First-principles data

- BaGe4Rh4Sr (C2/m, monoclinic), neutral vacancy on the Ge sublattice (V(Ge)) (site 2 of 2), 30-atom cell: GGA-PBEsol mean density of states in a window of roughly ±0.4 eV centred on EF 0.378 states/eV per atom
- L12 Fe3Ge, (111) surface plane, 10.5 Å film: GGA-PBE work function φ 4.59 eV
- InS6Sb3 (Cm, monoclinic), neutral vacancy on the S sublattice (V(S)) (site 2 of 6), 30-atom cell, from the pure elements: PBE+D3(BJ) formation energy 1.64 eV
- Al3NiRu (I4mm, tetragonal), (110) surface plane, 6.5 Å film: r²SCAN work function φ 4.68 eV
- tantalum pentoxide (Cmmm, orthorhombic), (010) surface plane, 13.0 Å film: WC electron affinity (EA) 4.97 eV; vs expt.: Ta2O5 (phase not stated): electron affinity 3.3 eV
- CuPt-ordered In0.5Ga0.5P (R3m, rhombohedral), (11-20) surface plane, 6.0 Å film: LDA calculated min. direct gap 0.669 eV; vs expt.: bulk In0.5Ga0.5P (CuPt-ordered, R3m): band gap 1.85 eV (298 K, ordered alloy, smallest gap observed)
- BiBr2F2Na (P4mm, tetragonal), neutral vacancy on the Na sublattice (V(Na)), under +2% of biaxial strain in the (001) plane, 24-atom cell, from the pure elements: GGA-PBE formation energy 4.29 eV
- CsCl-type LaZn: GGA-PBE bulk modulus B 47 GPa